Calculated properties

Within DFT-PBEsol, YHfPt2 in P4/mmm, no. 123 is found to have a calculated bandgap of 0.00 eV.
CoPtPdCu in P4mm, no. 99 (parallel spin configuration) was studied in OFR2, where its calculated bandgap equals 0.00 eV.
BaAg2MnS4 in I222, no. 23 (under +1.5% shear between [001] and [100]) was studied in DFT-PBEsol, where its calculated bandgap equals 0.00 eV.
Ti4Al3 in P6/mmm (+2% uniaxial strain along [11-20]) was studied in vdW-DF-C09, where its calculated bandgap equals 0.00 eV.
Within DFT-HSE06, Pb6CdSnSe8 in P2/m, no. 10 (uniaxial [100] strain of -0.5%) is found to have a calculated bandgap of 0.46 eV.
C16H6Cl2N4 in P21/c (at 1 GPa) was studied in RS-DDH (remark: doubtful: the cell may not be fully relaxed), where its calculated bandgap equals 2.62 eV.
Zn2InAs2 in I4/mmm, no. 139 was studied in HSEsol+SOC, where its calculated bandgap equals 0.00 eV.
Ba2GaNbO6 in P4/mmm, no. 123 (uniaxial [100] strain of -1.6%) was studied in r2SCAN+D3(BJ)-ATM, where its calculated bandgap equals 0.99 eV.
Zr7In in Cmmm, no. 65 (at a pressure of 3 GPa) was studied in DFT-r2SCAN, where its calculated bandgap equals 0.00 eV.
Zr2AlB in R-3m, no. 166 was studied in HISS, where its calculated bandgap equals 0.00 eV.
TiGa2 in Cmmm, no. 65 was studied in DFT-PBEsol, where its calculated bandgap equals 0.00 eV.
Within DFT-PBEsol, AuPF6 in Fm-3m (on the lattice of AuAsF6) is found to have a calculated bandgap of 1.34 eV.
Within DFT-PBEsol, KRuO3 in R-3, no. 148 is found to have a calculated bandgap of 0.00 eV.
Within HISS, SiS2 in C2221, no. 20 is found to have a calculated bandgap of 4.24 eV.
Pb3CdTe4 in P-43m, no. 215 was studied in PBE0, where its calculated bandgap equals 1.31 eV.
CrPd2Ag in P4/mmm was studied in rVV10, where its calculated bandgap equals 0.00 eV.